compound, space group, system, functional, remark, result
PtBa3, #65, -, r²SCAN+rVV10, -, calculated layer band gap 0.00 eV
MnCoNd2O6(0 1 0) surface, #14, "terminated by O over O and Nd, from the bulk band edges", hybrid DFT (HSE06), 4f levels left out, ionization energy 6.37 eV